Computed values

Task: estimate the rev-vdW-DF2//PBE0-D3(BJ) result for the gas-phase reaction Cu2(iPr-amd)2 → 2 Cu(iPr-amd) (iPr-amd: N,N'-diisopropylacetamidinate) (remark: not checked against measurements).
Answer: enthalpy of dissociation at 298 K 412.2 kJ/mol

Q: What does r²SCAN+rVV10 give for the reaction B-C + H2 → B-H + H-C of one molecule with one B-C bond in amorphous SiBCN with 8% H (modelled as Si28B24N54C8H10) (at one 1.64 Å bond picked for a low transition state, with the attacked B bonded to 1 N and 2 C, and the leaving C to 2 B and 2 Si at angles of 91°, 117° and 121° to the bond) (remark: not checked against measurements; the glass is a bond-switching model; this glass's gap and easiest reactions may be those of defects)?
A: The energy of the unreacted molecule adjacent to the bond vs. the isolated molecule and guest-free glass is -0.16 eV.

Q: What does rev-vdW-DF2 give for SnH4 adsorbed on bare Cu(111) (coverage 1.14 per nm², reacted: split into SnH2 (on Cu) and 2 × H (on Cu), 2 Sn-H bonds opened)?
A: The shortest Sn-Cu bond length between adsorbate and surface is 2.63 Å.

Task: estimate the GGA-PBEsol result for a-Rh80Al20 (from a melt-quench simulation) (remark: one sample is partly crystalline; a learned potential made the glass).
Answer: mass density 10.5 g cm⁻³

Task: estimate the optB88-vdW//r²SCAN+rVV10 result for the reaction N-H* + RuO4 → N-RuO3(OH)* on amorphous Si3N4 with surface densities of 4.3 NH2 and 4.3 NH per nm² (1.16 nm² periodic slab model) (remark: not checked against measurements; its edge-sharing tetrahedra may be unusually reactive; its electronic state is in doubt; one patch of a glass that a learned potential made; the slab has a lower form).
Answer: E(adsorbed products) − E(separated reactants) -0.24 eV

Q: What does harmonic transition-state theory on rev-vdW-DF2 give for CH2CCH* dissociation into CH2C* and CH* on the N/Ti-terminated TiN(100) surface (remark: this method missed its lab check on barriers)?
A: The log10 of the forward rate constant in s⁻¹ at 200 °C is -8.4, the log10 of the forward rate constant in s⁻¹ at 300 °C is -5.0, the log10 of the forward rate constant in s⁻¹ at 400 °C is -2.5 and the log10 of the reverse reaction rate per site in s⁻¹ at unit coverages and 300 °C is 9.6.

Q: What does rev-vdW-DF2 give for the reaction TaBr5* + H* → TaBr4* + HBr* on Si-terminated TaSi2(10-12) (remark: this method missed its lab check; the barrier may be far too high, as the path may not begin at the reactant's lowest pose)?
A: The ETS − EIS, with the reactants adsorbed separately as the initial state is 1.27 eV.

Task: estimate the rev-vdW-DF2//r²SCAN+rVV10 result for the reaction [C2H3O2]* + Ru(PhEt)(Et-chd) → [C2H3O2]Ru(PhEt)* + Et-chd (Ru(PhEt)(Et-chd) = (1-ethyl-1,4-cyclohexadiene)(ethylbenzene)ruthenium) at a full inhibitor layer of acetic acid (bound by AcOH + OH* → C2H3O2* + H2O; 3.4 per nm²) on amorphous SiO2 surface bearing 4.1 OH groups per nm² (1.45 nm² periodic slab model) (remark: not checked against measurements; one patch of a glass that a learned potential made; the slab has a lower form).
Answer: reaction energy including product desorption, relative to the separated reactants 2.24 eV

Task: estimate the ωB97M-V//ωB97X-D3(BJ) result for gaseous Ru(CO)3(CNMe) (name: tricarbonyl(methyl isocyanide)ruthenium).
Answer: C 2p weight in the excess-electron MO of the relaxed anion 48 %, O 2p weight in the excess-electron MO of the relaxed anion 17 %, Ru 4d weight in the excess-electron MO of the relaxed anion 15 %, C 2s weight in the excess-electron MO of the relaxed anion 6 %, fraction of the excess-electron orbital not spanned by the occupied free-atom shells at the anion equilibrium geometry 8 % and r_rms of the extra electron's orbital in the relaxed anion 2.2 Å

Q: What does r²SCAN give for the O vacancy in W(110)/a-HfO2/W(110) with Δn_O = +6.2 nm⁻² (3.6 angstrom from the electrode's outer atomic plane at interface no. 2, inside non-crystalline HfO2, bonding partners 4 Hf, 8.8×10¹³ per square centimetre) (remark: one site in one model; not checked against measurements)?
A: The defect formation energy at the electrode Fermi level, referenced to O2 molecules is 6.48 eV, the ΔE(O at this site → O interstitial inside the metal electrode), negative if downhill is 6.56 eV and the reaction energy for moving this site's oxygen atom to the nearer interface (negative = exothermic) is 2.16 eV.

Task: estimate the r²SCAN+rVV10 result for TiO2 in its rutile form ((111) film coherently strained to MoO2, space group C2/c, ideal rutile axes with a ≤ b) (remark: not checked against measurements).
Answer: lattice parameter a 4.721 Å, length of lattice vector b 4.721 Å, length of lattice vector c 2.928 Å, Vf.u. 32.57 Å^3 and maximum absolute deviation of the lattice angles α, β, γ from 90° 3.1 °

Q: What does r²SCAN+rVV10 give for a C atom (in C6H5CoO; bonded to O and Co, and to Ir of the surface) of the adsorbed product of the step CoCp(CO)2 → Co(C5H5)(CO)* + CO* on adsorbate-free Ir (111) facet (adsorbed at an areal density of 0.98/nm²) (remark: the product may have lower forms)?
A: The C-O bond distance is 1.18 Å, the C-Co bond distance is 1.92 Å, the bond length between adsorbate C and surface Ir is 1.96 Å and the height along the surface normal, measured from the adsorbate-free slab's topmost heavy atom is 2.1 Å.